DFT results

With DFT (r2SCAN), we obtain for Lu3Pt4Al7 (Immm) a ΔH_f of -0.99 eV per atom.

Calculations on triclinic Na3Mn2Sb3O12 (P1) with r2SCAN+U yield a ΔH_f of -1.88 eV per atom.

With r2SCAN+rVV10, we obtain for trigonal hafnium niobium sulfide (Hf2Nb2S5) (P3m1) a ΔH_f of -1.46 eV per atom.

Calculations on tetragonal potassium manganese copper arsenide (KMn2CuAs2) (I4/mmm) with DFT (r2SCAN) yield a ΔH_f of -0.43 eV per atom.

With optB86b-vdW, we obtain for trigonal ordered NbSe1.5S0.5 (P3m1) a ΔH_f of -0.94 eV per atom.

Calculations on orthorhombic Rb4(O2)3 (Fdd2) with DFT (r2SCAN) yield a ΔH_f of -1.01 eV per atom. Measurements on Rb2O3 (I-43d) find a formation enthalpy of -527 kJ/mol (298.15 K).

Calculations on rhombohedral TlLu2AsSe2 (R-3m) with r2SCAN+rVV10 yield a ΔH_f of -1.58 eV per atom.

With r2SCAN+rVV10, we obtain for Au2SiS4 (P2/c) a ΔH_f of -0.29 eV per atom.

Calculations on rhombohedral intermetallic Ba3Au (R-3c) with DFT (r2SCAN) yield a ΔH_f of -0.43 eV per atom.

Calculations on Cs2HgCoCl6 (Fm-3m) with r2SCAN+rVV10 yield a ΔH_f of -1.55 eV per atom.

With r2SCAN+rVV10, we obtain for tetragonal cadmium gallium aluminum telluride (CdGaAlTe4) (I-4) a ΔH_f of -0.50 eV per atom.

With r2SCAN+U, we obtain for trigonal sodium nickel molybdenum fluoride (NaNiMoF6) (P321) a ΔH_f of -2.69 eV per atom.

Calculations on orthorhombic beryllium vanadium fluoride (Be2VF7) (Imma) with r2SCAN+U yield a ΔH_f of -3.34 eV per atom.

Calculations on orthorhombic BaSO4 (Pnma) with hybrid DFT (HSE06) yield a ΔH_f of -2.35 eV per atom. In experiments on BaSO4 (Pnma), the formation enthalpy is -1465 kJ/mol (298.15 K).

With DFT (PBE), we obtain for rock-salt GdP a ΔH_f of -1.63 eV per atom.

With r2SCAN+rVV10, we obtain for Tl2Ag2SiS4 (Fddd) a ΔH_f of -0.51 eV per atom.

Calculations on orthorhombic Zr3O4S2 (Imm2) with DFT (r2SCAN) yield a ΔH_f of -3.02 eV per atom.

Calculations on tetragonal thallium gallium aluminum selenide (Tl2GaAlSe4) (P-4m2) with r2SCAN+rVV10 yield a ΔH_f of -0.73 eV per atom.

Calculations on orthorhombic potassium platinum antimonide (K2PtSb2) (Cmcm) with DFT (PBE) yield a ΔH_f of -0.47 eV per atom.

With r2SCAN+U+rVV10, we obtain for Fe3O2Br5 (C2) a ΔH_f of -0.84 eV per atom.

With DFT (r2SCAN), we obtain for RbAlC4 (P6222) a ΔH_f of 0.25 eV per atom.

Calculations on tetragonal titanium vanadium oxide (Ti2V2O9) (I4/m) with DFT (r2SCAN) yield a ΔH_f of -2.83 eV per atom.

With DFT (r2SCAN), we obtain for Cs2Sb2O5 (P4/nmm) a ΔH_f of -1.51 eV per atom.

With DFT (r2SCAN), we obtain for tetragonal intermetallic Mg2Cd3Pb4 (I4/mmm) a ΔH_f of -0.02 eV per atom.